Formula; Space group; System; Method; Largest long-lived d-shell local moment in the paramagnetic state [μB]; Largest equal-time local magnetic moment of any d shell [μB]; Quasiparticle mass enhancement 1/Z
HfCoP; P-62m; in the NbCoP lattice; PBEsol+DMFT; 0.193; 1.384; 1.292